Computed values

We ran r2SCAN on orthorhombic Al2 Mg1 Pt1 in Cmcm and found that its real part of the dielectric function at 633 nm is -9.2 and its absorptive part ε2 of the complex permittivity for 633 nm light is 10.
When cubic N1 Nb4 Ni2 in Fd3̄m is calculated with r2SCAN, the real part of the dielectric function at 633 nm is 3.7 and the absorptive part ε2 of the complex permittivity for 633 nm light is 25.